Simulation summary

WTaMoRu5 (Cm) was studied in DFT (PBEsol), where its density equals 13.93 g/cm³, its mean distance to the nearest neighbour equals 2.602 Å, its lattice constant a equals 8.834 Å, its lattice constant b equals 5.555 Å, its lattice constant c equals 6.444 Å and its β of the conventional cell equals 133.2 °.
Ba₃As₂S₈ (P3̄m1, trigonal) was studied in DFT (r2SCAN), where its density equals 3.865 g/cm³, its mean distance to the nearest neighbour equals 2.380 Å, its lattice constant a equals 6.781 Å, its lattice constant c equals 8.828 Å and its mean distance from As to its 4 nearest neighbours equals 2.154 Å.